Computed values

B3LYP-D4/C-PCM gives the first intermediate in the aqueous cleavage of the Si-N bond of Si(NH2)2(OH)-NH2 (a cluster model of silicon nitride) by HF with HCl (3 further explicit waters, etchant at 1 mol/L, its parts already together, associative path; at this point: adduct) a silicon–nitrogen separation along the bond to the leaving group of 1.959 Å.